Task: estimate the PBE+D3(BJ) result for a 2D slab of indium gallium selenide (In₂GaSe₄).
Answer: length of lattice vector a 4.077 Å, average distance from each atom to its closest neighbor 2.580 Å and thickness between the outermost atoms 10.33 Å

Task: estimate the r2SCAN+D3(BJ) result for a 2D slab of titanium(IV) selenide (TiSe₂) (2L, parallel orientation, Se eclipsing Se).
Answer: length of lattice vector a 3.536 Å, average distance from each atom to its closest neighbor 2.548 Å, thickness between the outermost atoms 9.726 Å and distance between the centres of the two layers 6.672 Å

Experimentally, CdSe (P63mc) has a = 4.31 Å (hP4) and a density of 5.74 g/cm³ (300 K).
Q: What does DFT-PBEsol give for wurtzite cadmium(II) selenide?
A: The length of lattice vector a is 4.296 Å, the length of lattice vector c is 7.013 Å, the density ρ is 5.672 g cm⁻³, the average distance from each atom to its closest neighbor is 2.629 Å and the average nearest-neighbor distance around Cd (CN = 4) is 2.630 Å.

Task: estimate the PBE+D3(BJ) result for a 2D slab of scandium gallium sulfide (ScGaS₃) (2L, parallel orientation, S eclipsing S).
Answer: length of lattice vector a 3.691 Å, average distance from each atom to its closest neighbor 2.339 Å, thickness between the outermost atoms 15.61 Å and distance between the centres of the two layers 9.575 Å

Measurements on Sc2O3 (body-centred cubic, Ia-3) find a density of 3.864 g/cm³.
Q: What does DFT-PBEsol give for A-type scandium sesquioxide?
A: The length of lattice vector a is 3.362 Å, the length of lattice vector c is 5.550 Å, the density ρ is 4.215 g cm⁻³, the average distance from each atom to its closest neighbor is 2.097 Å and the average nearest-neighbor distance around Sc (CN = 7) is 2.205 Å.

Task: estimate the PBE+D3(BJ) result for a 2D slab of tantalum disulphide (TaS₂) (double layer, 180° relative rotation, S facing a hollow of the other layer).
Answer: length of lattice vector a 3.305 Å, average distance from each atom to its closest neighbor 2.468 Å, thickness between the outermost atoms 9.029 Å and distance between the centres of the two layers 5.888 Å

Task: estimate the DFT-PBE result for tetragonal Zr₂AlAsTe₂ in P-4m2.
Answer: length of lattice vector a 3.790 Å, length of lattice vector c 9.576 Å, density ρ 6.513 g cm⁻³, average distance from each atom to its closest neighbor 2.845 Å and average nearest-neighbor distance around Zr (CN = 8) 2.928 Å

Task: estimate the rev-vdW-DF2 result for trigonal MoVS₂Se₂ in P3m1.
Answer: length of lattice vector a 3.237 Å, length of lattice vector c 12.42 Å, density ρ 5.434 g cm⁻³, average distance from each atom to its closest neighbor 2.425 Å and average nearest-neighbor distance around S (CN = 3) 2.379 Å